Simulation summary

cubic WK3S4(001) surface (space group I-43m, no. 217), 15.2 Å thick by DFT (PBEsol) -> D(E) averaged from about 0.2 eV below to about 0.2 eV above EF 0.674 states/eV per atom
orthorhombic AlAg5(010) surface (space group Cmmm, no. 65), 6.0 Å thick by DFT (PBEsol) -> D(E) averaged from about 0.2 eV below to about 0.2 eV above EF 0.364 states/eV per atom